DFT results

[DFT-r2SCAN] In-Ga-Zn oxide (amorphous, 5:1:3 metal atomic ratio), O atom (bonded to 2 In and 2 Zn; 3.60 Å from the defect) at interstitial H (charge -1; as H on metal; nearest metals Zn at 1.7 Å, Zn at 1.8 Å, Zn at 1.9 Å, In at 3.3 Å and In at 3.3 Å) (remark: not checked against measurements; a learned potential made the glass; usually not the lowest form at this charge; without the cell's charged background, about 0.2 eV higher per unit of positive charge; with the core hole its sign may differ): initial-state O 1s binding-energy shift (relative to its element's mean in the defect-free film) = 0.24 eV, initial-state O 1s binding-energy shift (relative to the same atom without the defect) = 0.06 eV
[HSE06 ΔSCF on r2SCAN geometries] monoclinic hafnium oxide in P21/c, monoclinic, Ta incorporated on the Hf sublattice, charge +1, atom: Hf with 7 O at 2.04 to 2.22 Å, 3.9 Å from the defect (remark: such values missed their lab check, which had only other elements; the frozen core may make Hf's shifts 10 to 20% too large): core-level Hf 4f binding-energy shift (relative to the perfect crystal) = 0.28 eV
[HSE06 on r2SCAN geometries] amorphous InGaZnO4 of low density (5.53 g/cm³), O atom (bonded to 1 In, 1 Ga and 1 Zn; 3.65 Å from the defect) at an O vacancy (charge +2; the missing O was bonded to 1 Ga and 2 Zn; nearest metals Zn at 2.3 Å, Ga at 2.3 Å, Ga at 3.0 Å, Zn at 3.2 Å and Ga at 3.8 Å) (remark: such values missed their lab check; a learned potential made the glass; includes a lasting rearrangement of the glass): quadrupole coupling C_Q of ¹⁷O = 4.02 MHz
[r2SCAN+rVV10//rev-vdW-DF2] elementary step Cu(CH3N(CH3)CH2C(CH3)O)(ads) → Cu(ads) + CH3N(CH3)CH2C(CH3)O(ads) on the Cu(111) surface (remark: the same calculation in rev-vdW-DF2 missed its lab check; DFT didn't follow the whole path): activation barrier from the adsorbed reactant = 0.78 eV
[r2SCAN+rVV10] monoclinic ZrO2, space group P21/c, with Sn substituted on 6.25% of the cation sublattice, zero stress, one Zr30Sn2O64 special quasirandom structure (SQS): monoclinic angle = 99.0 degrees, volume per cation site = 35.03 Å³
[LAK on r2SCAN geometries] amorphous In-Ga-Zn oxide (In:Ga:Zn = 2:1:2), O atom (bonded to 1 In and 2 Ga at 1.81 to 2.08 Å), defect-free, quenched sample 3 (remark: such values missed their lab check; a learned potential made the glass): quadrupole coupling C_Q of ¹⁷O = 4.91 MHz
[ωB97M-V//ωB97X-D3(BJ)] process WOBr3(g) + e⁻ → WOBr2(g) + Br⁺(g) + 2e⁻ (remark: not checked against measurements; a ground state's spin is unsure): thermochemical threshold energy at 0 K = 14.76 eV
[r2SCAN-D4//PBE0-D3(BJ)] gas-phase reaction TeMe(OtBu) → TeMe + OtBu (remark: not checked against measurements; spin-orbit coupling is treated only roughly): bond dissociation enthalpy at 298 K = 199.6 kJ/mol
[HSE06 on r2SCAN+rVV10 geometries] free-standing Hf0.5Zr0.5O2 slab (parent phase: non-polar orthorhombic Pbcn, orientation: (011), cation layers: 3), indexing cell: 4.9 × 5.7 × 5.2 Å, cation order: alternating Hf/Zr planes, adsorbates: none (remark: this method missed its lab check; it may have no barrier to the lower form; only metastable; the k-mesh can miss a band edge): ionisation energy (from the bulk band edge, face with the higher vacuum level) = 7.87 eV, ionisation energy (from the bulk band edge, face with the lower vacuum level) = 7.42 eV
[DFT-PBEsol] osmium monosilicide in Pm-3m, cubic, O at an interstitial site (remark: not checked against measurements): formation energy relative to that of O's most stable site (extreme Os-rich limit, where a native defect costs no energy) = 1.11 eV, formation energy relative to that of O's most stable site (extreme Si-rich limit, where a native defect costs no energy) = 2.89 eV, formation energy relative to that of O's most stable site (chemical potentials midway between their two extremes) = 1.74 eV
[HSE06 ΔSCF on r2SCAN+rVV10 geometries] α-cristobalite SiO2(101) with 4.9 single silanols per nm², Cl atom (in Cl2HHfS; bonded to Hf; one of 2 alike) of the adsorbed product of the step O-HfCl3* + H2S → O-HfCl2(SH)* + HCl (earlier: HfCl4 binds at O-H and loses Cl as HCl), coverage 0.61 per nm² (remark: not checked against measurements; the product may have lower forms): core-level Cl 2p3/2 binding-energy shift (relative to Cl bonded to Hf in gaseous HfCl4) = -1.50 eV
[RPBE ΔSCF on r2SCAN+rVV10 geometries] pristine C54 TiSi2(001), surface Ti atom (bonded to 6 Si, and to O and C of the adsorbate; level with the adsorbate-free surface's top heavy atom) beside reacted CoCp(CO)2 (split into C5H5Co (on Si and Ti), CO (on Ti) and CO (on Si and Ti)), adsorbed at a surface density of 0.64 × 10¹⁴ per cm² (remark: its lab check passed, but had no case like this; the thin slab distorts; the surface is metastable, as it has a lower form; its calibration, in a metal, may not carry over; other products may be lower): core-level Ti 2p3/2 binding energy (from the Fermi level, calibrated to one measured line) = 454.00 eV
[r2SCAN + Boltzmann transport with a constant mean free path] antiperovskite La3InC, r2SCAN-optimized geometry (remark: this method missed its lab check; the bands' parts of the mean Hall coefficient nearly cancel, so unequal scattering could change even its sign): apparent carrier density from the size of the mean Hall coefficient at 295 K = 1.09 ×10²² cm⁻³, Hall mobility at 295 K per nm of mean free path = 1.50 cm²/(V s)
[r2SCAN+rVV10] single Mo adatom on the Ta_0.75Cu_0.25 top layer of Ta(110) (remark: not checked against measurements; the added element's arrangement is assumed): hopping diffusion barrier in the easiest direction = 1.323 eV, barrier for exchange with a surface atom = 0.584 eV
[ωB97X-D3(BJ)] gaseous IrHCl, name: chlorohydridoiridium: zero-point energy = 0.207 eV
[ωB97M-V//ωB97X-D3(BJ)] the gas-phase dissociation SiFBr2I → SiFBr2 + I (remark: not checked against measurements): bond dissociation energy at 0 K = 3.08 eV